First-principles data

LAK on r2SCAN geometries predicts that an In atom (bonded to 6 O; to 7 O without the defect; 2.60 Å from the defect) at interstitial H (charge +1; as a hydroxyl; nearest metals In at 2.5 Å, In at 2.6 Å, In at 2.7 Å, In at 2.9 Å and In at 3.1 Å) in amorphous phase of In-Ga-Zn-O with 10:1:1 cation stoichiometry (remark: such values missed their lab check, which had only other elements; a learned potential made the glass; includes a lasting rearrangement of the glass) has a ¹¹⁵In C_Q of 135 MHz.
HSE06 on r2SCAN geometries gives an In atom (neighbours O at 2.08, 2.13, 2.19 and 2.22 Å; H at 1.80 Å; nearest metal Zn at 3.04 Å; 1.8 Å from the defect) at an O vacancy holding one H (charge +1; as H on metal; the missing O was bonded to 2 In, 1 Ga and 1 Zn; nearest metals In at 2.1 Å, Ga at 2.1 Å, In at 2.2 Å, Zn at 2.4 Å and Zn at 3.4 Å) in amorphous phase of In-Ga-Zn-O with 4:1:1 cation stoichiometry (remark: such values missed their lab check, which had only other elements; a learned potential made the glass) a ¹¹⁵In C_Q of 380 MHz and an electric field gradient asymmetry parameter of 0.62.